First-principles data

* ZrSSe, atomically thin sheet: r2SCAN computed band gap 0.93 eV
* MnAs (space group Pnma), biaxially strained by -1.5% in the (001) plane, cell otherwise fixed: LDA magnetization M 0.81 μ_B/atom [observed: unstrained MnAs (NiAs type, P63/mmc): saturation moment per atom 1.7 μB (0 K)]
* Ge3Sn (space group P-3m1): PBEsol lattice parameter a 4.161 Å, unit-cell parameter c 13.67 Å, ρ 5.452 g/cc, average nearest-neighbor distance 2.499 Å, shortest Sn nearest-neighbour distance 2.592 Å, maximum first-shell bond length around tin 2.807 Å
* NbHfSi2 (space group Pmc21): r²SCAN+SOC DOS near EF (about ±0.2 eV) 0.432 states/eV per atom